SrZn2Cl4F2 (space group C2/m) by r²SCAN -> ⟨d_NN⟩ for F 2.067 angstrom, ⟨d_NN⟩ for Cl 2.433 angstrom